When Hf₂Ru₆B (Fm3̄m, cubic) is calculated with r2SCAN+SOC, the energy of formation is -0.42 eV per atom.

When Mg3CdSSeTe2 (Cm) is calculated with rev-vdW-DF2 (remark: doubtful: it includes the strain energy of another functional's geometry), the energy of formation is -0.96 eV per atom.

When MgY2SnO6 (R-3) is calculated with OFR2, the energy of formation is -2.88 eV per atom.

When ZrPtGe₂ (P4/nmm, tetragonal) is calculated with r2SCAN+rVV10, the energy of formation is -0.68 eV per atom.

When MgY₃C (Pm3̄m, cubic) is calculated with SCAN (remark: doubtful: it includes the strain energy of another functional's geometry), the energy of formation is -0.32 eV per atom.

We ran r2SCAN+rVV10 on BaCa₃Te₄ (Cmmm, orthorhombic) and found that its energy of formation is -1.94 eV per atom.

When YGeBi (Cmcm, orthorhombic) is calculated with SevenNet-l3i5 (machine-learned potential), the energy of formation is -0.59 eV per atom.

We ran DFT-PBEsol on HfTiGe₂ (R3̄m, rhombohedral) and found that its energy of formation is -0.58 eV per atom.

We ran DFT (LDA) on HfCo2ZnGe2 (P-3m1) and found that its energy of formation is -0.43 eV per atom.

When Ca₃SrO₄ (Cmmm, orthorhombic) is calculated with optPBE-vdW, the energy of formation is -3.16 eV per atom.

We ran DFT-HSE06 on Rb₂PdCuCl₆ (Fm3̄m, cubic) and found that its energy of formation is -1.18 eV per atom.

We ran DFT-PBEsol on Mg4Ag3In (P4/mmm) and found that its energy of formation is -0.21 eV per atom.

We ran optB88-vdW on BaSrSc₂S₆ (Cm, monoclinic) and found that its energy of formation is -2.02 eV per atom.

We ran SCAN on LaRu₂AsP (I4mm, tetragonal) and found that its energy of formation is -1.02 eV per atom.

We ran LAK on W3TiC4 (Pmm2) (remark: doubtful: it includes the strain energy of another functional's geometry) and found that its energy of formation is -0.12 eV per atom.

When RuRh3Sn8 (P422) is calculated with DFT-HSE06, the energy of formation is -0.45 eV per atom.

We ran vdW-DF3-opt2 on Sc₂GeTe (P6₃/mmc, hexagonal) and found that its energy of formation is -1.11 eV per atom.

When Ga₂Al₂As₃Sb (R3m, rhombohedral) is calculated with DFT (LDA), the energy of formation is -0.34 eV per atom.

When TiW2Sn (Ama2) is calculated with revTPSS (remark: doubtful: it includes the strain energy of another functional's geometry), the energy of formation is -0.05 eV per atom.

We ran rev-vdW-DF2 on MnFeCo₂Ni₈ (Fmm2, orthorhombic) (remark: doubtful: it includes the strain energy of another functional's geometry) and found that its energy of formation is -0.01 eV per atom.

We ran DFT-r2SCAN on BeCd₂STe₂ (P6₃mc, hexagonal) and found that its energy of formation is -0.59 eV per atom.

When CaGeAs₂ (I4̄2d, tetragonal) is calculated with DFT-r2SCAN, the energy of formation is -0.61 eV per atom.

We ran DFT-HSE06 on KBC (P63/mmc) (remark: doubtful: it includes the strain energy of another functional's geometry) and found that its energy of formation is 0.25 eV per atom.

When ZnLaPt₂Al₂ (P3̄m1, trigonal) is calculated with DFT (LDA), the energy of formation is -0.89 eV per atom.

We ran DFT (LDA) on LaNiC₂ (lanthanum nickel carbide) (Amm2, orthorhombic) and found that its energy of formation is -0.29 eV per atom.

We ran DFT (LDA) on RhAu₃ (Pm3̄m, cubic) and found that its energy of formation is 0.18 eV per atom.

When Rb₂ZrCl₄Br₂ (I4/m, tetragonal) is calculated with DFT-PBEsol, the energy of formation is -1.95 eV per atom.

We ran OFR2 on RuRh₂Pt (I4/mmm, tetragonal) (remark: doubtful: it includes the strain energy of another functional's geometry) and found that its energy of formation is -0.01 eV per atom.

We ran DFT-r2SCAN on BaSnV₂O₈ (P3̄m1, trigonal) and found that its energy of formation is -2.59 eV per atom.

We ran SOGGA11 on SrTa₂Si₂C (P4/mmm, tetragonal) and found that its energy of formation is -0.52 eV per atom.

When Ba₃Sr (P4/mmm, tetragonal) is calculated with r2SCAN-L (remark: doubtful: it includes the strain energy of another functional's geometry), the energy of formation is 0.00 eV per atom.

When BaSrH3Br (C2/m) is calculated with RPA@r2SCAN, the energy of formation is -1.16 eV per atom.